Crystal, Space group, Functional, Result
Sr2MgPb3 intermetallic, Cm, r2SCAN meta-GGA, energy of formation -0.52 eV/atom
TiPt2S6 (titanium platinum sulfide), P-31m, r2SCAN+rVV10, mean electron mass 1.31 m_e